[GFN1-xTB (tight binding)] GaN: min. optical phonon freq. at Γ (imag. as negative) = 97.09 cm-1